Computed values

With HSE06 on r2SCAN geometries, we obtain for an O atom (bonded to 2 In and 1 Ga; 3.75 Å from the defect) at an O vacancy holding two H (charge +2; as one H on metal and a hydroxyl; the missing O was bonded to 2 In, 1 Ga and 1 Zn; nearest metals Ga at 1.9 Å, Zn at 2.1 Å, In at 2.3 Å, In at 2.5 Å and Zn at 3.3 Å) in a-InGaZnO4 model prepared by cooling at 3 K/ps (remark: such values missed their lab check; a learned potential made the glass) a quadrupole coupling C_Q of ¹⁷O of 5.50 MHz.